Simulation summary

Calculations on Al$_{3}$GaO$_{6}$ (#148) with MACE-MPA-0 (machine-learned potential) yield an enthalpy of formation of -2.87 eV/atom. Calculations on TiIn2Bi2As (P-6m2) with PBE+D3(BJ) (remark: not the ground state) yield an enthalpy of formation of 0.20 eV/atom. Calculations on SbBP$_{2}$ (#164) with LDA yield an enthalpy of formation of 0.05 eV/atom. Calculations on TaPtSe4 (P2/m) with AM05 (remark: doubtful: it includes the strain energy of another functional's geometry) yield an enthalpy of formation of -0.45 eV/atom. Calculations on CoNiSn (#156) with GGA-PBEsol (remark: doubtful) yield an enthalpy of formation of -0.06 eV/atom. Calculations on BaFeCO$_{2}$ (#123) with GGA-PBE yield an enthalpy of formation of -0.70 eV/atom. With MACE-MPA-0 (machine-learned potential), we obtain for YAgOTe (#156) (remark: doubtful: it relaxed to a cell whose proportions differ from the given one's by over 8%) an enthalpy of formation of -1.43 eV/atom. Calculations on Cu$_{2}$CdHfO$_{4}$ (#164) with vdW-DF (remark: doubtful: it includes the strain energy of another functional's geometry) yield an enthalpy of formation of -1.58 eV/atom. Calculations on titanium orthosilicate (TiSiO$_{4}$) (#65) with r²SCAN yield an enthalpy of formation of -3.04 eV/atom. Calculations on NiCu (#43) with MACE-MPA-0 (machine-learned potential) yield an enthalpy of formation of 0.04 eV/atom. Calculations on HfZrSn$_{2}$O$_{8}$ (#35) with LDA (remark: doubtful: it includes the strain energy of another functional's geometry) yield an enthalpy of formation of -2.91 eV/atom. With GGA-PBEsol, we obtain for Ag3Pd3Sb2 (I-4m2) an enthalpy of formation of -0.19 eV/atom. Calculations on Pb2ZrSnO6 (I4mm) with GGA-PBE yield an enthalpy of formation of -1.95 eV/atom. Calculations on LaSmCr$_{2}$O$_{6}$ (#26) with PBE+U yield an enthalpy of formation of -3.18 eV/atom. Calculations on SbBr$_{4}$ (#65) with GGA-PBE (remark: doubtful: it includes the strain energy of another functional's geometry) yield an enthalpy of formation of -0.63 eV/atom. With PBE+U, we obtain for K$_{3}$CoGe$_{2}$O$_{7}$ (#15) an enthalpy of formation of -1.97 eV/atom. Calculations on TiAl3O6 (R3) with LDA (remark: doubtful: it includes the strain energy of another functional's geometry) yield an enthalpy of formation of -3.26 eV/atom. With PW91, we obtain for Y2Mn2O3S3 (P-4m2) (remark: doubtful: it includes the strain energy of another functional's geometry) an enthalpy of formation of -1.82 eV/atom. Calculations on YSi$_{2}$NbO$_{8}$ (#119) with MACE-MPA-0+D3(BJ) (machine-learned potential) yield an enthalpy of formation of -3.06 eV/atom. Calculations on HfTi$_{2}$NbN$_{4}$ (#10) with GGA-PBE yield an enthalpy of formation of -1.51 eV/atom. Calculations on Ga$_{3}$AlAs$_{3}$P (#38) with LDA (remark: doubtful: it includes the strain energy of another functional's geometry) yield an enthalpy of formation of -0.36 eV/atom. With PET-MAD-S 1.6 (machine-learned potential), we obtain for KSnPBr$_{2}$ (#187) an enthalpy of formation of -0.82 eV/atom. Calculations on V$_{6}$NiSi (#200) with MACE-MPA-0 (machine-learned potential) yield an enthalpy of formation of -0.30 eV/atom. With GGA-PBE, we obtain for AuHg (#194) an enthalpy of formation of 0.00 eV/atom.